Calculated properties

formula	case	functional	remark	Bader charge of the attacked Si [e]	Bader charge of the leaving O [e]	Bader charge of the molecule's Br [e]	Bader charge of the transferred H [e]
Si$_{28}$B$_{6}$P$_{4}$O$_{75}$ glass (a borophosphosilicate with Si, B and P in the atomic proportions 14:3:2)	reaction Si-O + HBr → Si-Br + H-O of one molecule with one Si-O bond, one 1.61 Å bond taken as typical, in a 150° Si–O–Si linkage with 4 O on the attacked Si and 2 Si on the leaving-group O, on reaching the transition state	r2SCAN+rVV10	the glass is a bond-switching model	3.18	-1.53	-0.65	0.65